{"formula": "AgSnYb", "sg": "#187", "xc": "r2SCAN meta-GGA", "heat of formation [eV atom⁻¹]": -0.6}
{"formula": "double perovskite Ca2NbO6Sc", "xc": "r2SCAN meta-GGA", "heat of formation [eV atom⁻¹]": -3.4}
{"formula": "TmAgSn", "sg": "P63mc", "xc": "r2SCAN meta-GGA", "heat of formation [eV atom⁻¹]": -0.6}
{"formula": "MoAsTe", "sg": "P63/mmc", "xc": "r2SCAN+rVV10", "heat of formation [eV atom⁻¹]": -0.3}
{"formula": "Cl5PbPr", "sg": "#187", "xc": "r2SCAN+rVV10", "heat of formation [eV atom⁻¹]": -1.9}
{"formula": "La3Sb2Y", "sg": "#115", "xc": "GGA-PBEsol", "heat of formation [eV atom⁻¹]": -0.9}
{"formula": "BaCo2P2", "sg": "#139", "xc": "r2SCAN+rVV10", "heat of formation [eV atom⁻¹]": -0.9}
{"formula": "O2S", "sg": "#41", "xc": "rev-vdW-DF2", "heat of formation [eV atom⁻¹]": -1.1}